With HSE06 hybrid DFT, we obtain for zinc telluride in P6422 (biaxially strained by -1.2% in the (11-20) plane) a calculated band gap of 1.3 eV. As measured, unstrained ZnTe (sphalerite, F-43m) has a band gap of 2.25 eV (at Γ).
With r2SCAN meta-GGA, we obtain for W2ZrTa3 in P4/mmm (+3% uniaxial deformation along [001], cell otherwise fixed) a calculated band gap of 0.0 eV.
With vdW-DF-C09, we obtain for GaHgSe2 in R-3m a density of states within about 0.2 eV of the Fermi level of 0.192 states/eV per atom and a mean Fermi velocity of 11.92 10⁵ m/s.
Calculations on SnPdAu in P4/nmm with r2SCAN meta-GGA yield an energy of formation of -0.3 eV/atom.
With HSE06 hybrid DFT, we obtain for Ru2MoSc3 in P4/mmm a volume of 17 Å³/atom.
With DFT (PBEsol), we obtain for Fe3Ru3TiHf2Si3 in Imm2 (remark: doubtful: the gap is so narrow that the bands may be inverted) a mean electron mass of 0.98 m_e.
With DFT (PBEsol), we obtain for GeSn2 in P3m1 (remark: without LO-TO splitting) a top optical phonon of 219 cm-1.
With r2SCAN meta-GGA, we obtain for In5P4Sb in I-4m2 a volume of 27 Å³/atom.
With r2SCAN meta-GGA, we obtain for Ag2LaGeSi in I4mm (biaxially strained by +1.2% in the (001) plane) a lattice constant a of 4.388 Å, a lattice constant c of 10.70 Å, a density of 7.340 g/cm³, a mean distance to the nearest neighbour of 2.657 Å, a shortest distance from Ge to its first shell of neighbours of 2.393 Å and a longest distance from Ge to its first shell of neighbours of 2.697 Å.
With r2SCAN meta-GGA, we obtain for CuNb2 in P21/m a volume of 16 Å³/atom.
Calculations on MnMo4 in R-3m with HSE06 hybrid DFT (remark: not the ground state; doubtful) yield a bulk modulus of 216 GPa.
Calculations on RuMo in Pmma with optB88-vdW yield a volume of 15 Å³/atom.
With revTPSS, we obtain for Al8NP7 in P-4m2 a calculated smallest direct gap of 0.968 eV.
With HSE06 hybrid DFT, we obtain for PtAl2BaSi in I4mm a volume of 21 Å³/atom.
With DFT (PBEsol), we obtain for Sr4SeTe2S in Cmmm a static permittivity of 15.
With r2SCAN meta-GGA, we obtain for CsCl2 in I4/mmm (uniaxial strain ∥ [100]: -0.5%) a static permittivity of 9.
With DFT-LDA, we obtain for Ti4PAsBiSb in P2/m (+3% biaxial strain in the (001) plane, other dimensions held) a density of states within about 0.2 eV of the Fermi level of 0.699 states/eV per atom.
With DD-RSH-CAM, we obtain for AuRbS in Cmcm a calculated smallest direct gap of 4.041 eV.
With r2SCAN meta-GGA, we obtain for aluminum sulfide in R-3 an energy relative to the I41md structure of 20.75 meV/atom.
With r2SCAN meta-GGA, we obtain for Sn3AuBa in I4mm a phonon-limited resistivity at 300 K of 20 μΩ cm.
Calculations on Y2O2Te in I4/mmm (at 2.5 GPa) with r2SCAN meta-GGA yield a calculated smallest direct gap of 2.822 eV.
With HSE06 hybrid DFT, we obtain for InCd2KTe2Se2 in Fmm2 (remark: doubtful: the cell and its end members may not have kept one structure) an energy of mixing from KCd2InSe4 and KCd2InTe4 in the I-42m structure of -1.374 meV/atom.
With OFR2, we obtain for W4Ta in P-1 a density of states within about 0.4 eV of the Fermi level of 0.395 states/eV per atom.
Calculations on CoNb2 in I4/mcm (biaxially strained by +3% in the (110) plane) with DFT (PBEsol) (remark: without LO-TO splitting) yield a top optical phonon of 288 cm-1.